Computed values

| crystal | symmetry | method | result |
|---|---|---|---|
| YRh2B | Cmcm | r2SCAN meta-GGA | Rh–B nearest-neighbor distance 2.07 Å; Y–Rh nearest-neighbor distance 2.87 Å |
| La4Co3FeO12 | P-1 | r²SCAN+U | electron effective mass m* 3.70 m0 |